| formula | space group | functional | result |
|---|---|---|---|
| La₂MnAgN | P4/mmm | r²SCAN | largest local spin moment inside an integration sphere 2.88 Bohr magnetons |
| LaGdZn₂As₂O₂ | P4mm | r²SCAN | Vzz(O) -1.04 ×10²¹ V/m²; electric field gradient asymmetry η at the oxygen nucleus 0.14; absolute value of eQV_zz/h at the oxygen nucleus 0.645 MHz; highest NQR transition frequency for O 0.193 MHz |
| ThRhP | P63/mmc | r²SCAN | average volume per atom 19.7 Å³ per atom |
| Y₂Ga₃ | Cmcm | r²SCAN | shear modulus μ 56.5 GPa; modulus of elasticity in tension 136 GPa; Poisson's coefficient ν 0.21; density 5.81 g/cc; inverse volume compressibility 75.8 GPa; universal anisotropy factor AU 0.21 |
| CrFe₇ | I4/mmm | r²SCAN | CIELAB lightness L* 82; a* (CIELAB colour) 0.00; CIELAB b* 5; C* value in CIELAB color space 5 |
| Ca2Ni5Si4 | Fmmm | r²SCAN | ρλ figure of merit along the worst transport axis 18.0 ×10⁻¹⁶ Ω m² |
| Np₂H₂SeS | P-3m1 | r²SCAN | Vzz(H) -0.48 ×10²¹ V/m²; electric field gradient asymmetry η at the hydrogen nucleus 0.00; absolute value of eQV_zz/h at the hydrogen nucleus 0.033 MHz; highest NQR transition frequency for H 0.025 MHz; Vzz(Se) 4.38 ×10²¹ V/m²; electric field gradient asymmetry η at the selenium nucleus 0.00 |
| LaGd2Mg3CdIn2 | Amm2 | r²SCAN | number of electrons in occupied 4f states per Gd atom 7.0; normalized first moment of the occupied Gd 4f projected density of states about EF -5.68 eV; number of electrons in occupied 4d states per Cd atom 9.9; normalized first moment of the occupied Cd 4d projected density of states about EF -8.90 eV; number of electrons in occupied 5s states per In atom 1.3; normalized first moment of the occupied In 5s projected density of states about EF -5.41 eV |
| Zn(HF)2(AsF6)2 | P-1 | r2SCAN+rVV10 | average Bader volume of Zn 8.6 Å³; average Bader volume of As 5.1 Å³; average Bader volume of H 0.9 Å³; average Bader volume of F 14.1 Å³ |
| FrRb₂TaTe₄ | I-42m | HSE | computed minimum direct band gap 2.02 eV; computed band gap in the presence of spin-orbit coupling 1.89 eV; computed minimum direct band gap with spin-orbit coupling 1.89 eV |
| SrV₂SiO₈ | P-3 | r2SCAN shifted to the HSE06 gap | n(E ⊥ c) at 589 nm 2.00; RI at 589 nm (along c) 2.05 |
| KGaPH | P3m1 | r2SCAN with spin–orbit coupling | valence-band spin splitting 0.00 meV; spin-splitting energy ΔE (CB) 0.00 meV |
| Y₅Fe₂Au | I4/mcm | r²SCAN | yttrium 4d density of states at the Fermi energy per eV per yttrium atom 0.74; iron 3d density of states at the Fermi energy per eV per iron atom 0.59; gold 5d density of states at the Fermi energy per eV per gold atom 0.043 |
| RbInBr2 | Pmmn | r2SCAN+rVV10 | electron band mass 0.63 m₀ |
| C₉H₁₄ClNO₆ | C2/c | r2SCAN+rVV10 | absolute value of eQV_zz/h at the chlorine nucleus 7.33 MHz; highest NQR transition frequency for Cl 3.93 MHz |
| CaGe₂Br₆ | C2/m | r2SCAN+rVV10 | electron band mass 0.55 m₀ |
| Fe2NiPt | P4/mmm | HSE | computed Eg 0.00 eV |
| FeSi-type OsSi | - | r²SCAN | average Bader volume of Os 18.1 Å³; average Bader volume of Si 8.8 Å³ |
| BiMn₂InO₆ | R3 | r2SCAN+U | energy above the ground-state hull 68 meV atom⁻¹; density 7.39 g/cc; formation energy E_f calculated with spin–orbit coupling (SOC) -1.730 eV/atom |
| C₆I₂F₄ | P2₁/c | r2SCAN+rVV10 | C–F nearest-neighbor distance 1.33 Å; nearest-neighbour spacing d(C–C) 1.39 Å; C–I nearest-neighbor distance 2.07 Å |
| Ba₂NiRhSn₄ | Amm2 | r²SCAN | average volume per atom 26.4 Å³ per atom |
| RaPb₅Br₁₂ | C2/m | r2SCAN+rVV10 | number of electrons in occupied 6s states per Pb atom 2.0; normalized first moment of the occupied Pb 6s projected density of states about the VBM -6.45 eV; number of electrons in occupied 6p states per Pb atom 1.4; number of electrons in occupied 4p states per Br atom 5.4; normalized first moment of the occupied Br 4p projected density of states about the VBM -1.62 eV |
| K₃Pb₂US₆ | C2/m | r2SCAN+rVV10 | m(U) 1.21 Bohr magnetons |
| Y₂ZrRh₂ | Immm | r²SCAN | yttrium 4d density of states at the Fermi energy per eV per yttrium atom 0.77; zirconium 4d density of states at the Fermi energy per eV per zirconium atom 1.39; rhodium 4d density of states at the Fermi energy per eV per rhodium atom 0.40 |